[r2SCAN] Ti₄RhIr in #12: Re(ε) at 633 nm = 8.0, ε2 at 633 nm = 34
[r2SCAN] Au₁₂Ge in #204: Re(ε) at 633 nm = -10, ε2 at 633 nm = 15
[r2SCAN] Ni₄ZnN in #15: Re(ε) at 633 nm = -1.8, ε2 at 633 nm = 20
[r2SCAN] Sc₄Rh₂Cu in #166: Re(ε) at 633 nm = -4.5, ε2 at 633 nm = 13
[r2SCAN] Ir₂AuGa₂ in #127: Re(ε) at 633 nm = -4.9, ε2 at 633 nm = 20
[r2SCAN] Hf₃PtC in #63: Re(ε) at 633 nm = -2.3, ε2 at 633 nm = 19
[r2SCAN] In₅Ga₂Sn₂ in #12: Re(ε) at 633 nm = -31, ε2 at 633 nm = 28
[r2SCAN] Sc2AuAl in P4/mmm: Re(ε) at 633 nm = -3.4, ε2 at 633 nm = 19
[r2SCAN] ScHfCoRu in #216: Re(ε) at 633 nm = 8.8, ε2 at 633 nm = 17
[r2SCAN+rVV10] BaTiSe3 in P63/mmc: Re(ε) at 633 nm = 6.1, ε2 at 633 nm = 7.3
[r2SCAN] C14 Laves phase PrMn₂: Re(ε) at 633 nm = -7.4, ε2 at 633 nm = 19
[r2SCAN] Y₄Pd₃Au in #25: Re(ε) at 633 nm = -3.5, ε2 at 633 nm = 14
[r2SCAN+rVV10] Ti₂TeS₃ in #6: Re(ε) at 633 nm = 3.9, ε2 at 633 nm = 10
[r2SCAN] LaCu₂Sn₂ in #139: Re(ε) at 633 nm = 2.1, ε2 at 633 nm = 16
[r2SCAN] CuGe₂SiAs₄ in #42: Re(ε) at 633 nm = 12, ε2 at 633 nm = 9.8
[r2SCAN] Cu₅Sb₂ in #72: Re(ε) at 633 nm = 1.3, ε2 at 633 nm = 26